Simulation summary

rhombohedral MoRe3S4Te4 in R3m, Bi-for-Te substitution (next to 3 Re), substitution level 1/8 by DFT (PBE) => substitution energy E_sub 0.7 eV
zincblende GaN, Se-for-N substitution, substitution level 1/16 by PBE+D3(BJ) (remark: doubtful: it includes the strain energy of another functional's geometry) => substitution energy E_sub 2.7 eV
triclinic ScInSiGeO7 in P1, P-for-O substitution (site 2 of 7), substitution level 1/21 by DFT (PBE) => substitution energy E_sub 5.1 eV
NiAs-type NiTe, Co-for-Ni substitution, +0.5% (0001) epitaxial strain, dopant fraction 1/16 by rev-vdW-DF2 (remark: doubtful: it includes the strain energy of another functional's geometry) => substitution energy E_sub 0.2 eV
monoclinic B6P5As in Cm, S-for-P substitution (site 4 of 5), substitution level 1/15 by PBEsol+D3(BJ) (remark: doubtful: it includes the strain energy of another functional's geometry) => substitution energy E_sub 1.3 eV
cubic AlIn3P4 in P-43m, Ge-for-Al substitution, substitution level 1/4 by r2SCAN meta-GGA => substitution energy E_sub 2.4 eV
Ge3Si2C in P3m1, Al substituting for Si (next to 4 Ge), 1 in 8 by DFT (PBEsol) => substitution energy E_sub 0.4 eV
trigonal InGa3S4 in P3m1, Cl-for-S substitution (site 3 of 4), substitution level 1/16 by r2SCAN+D3(BJ) => substitution energy E_sub 0.6 eV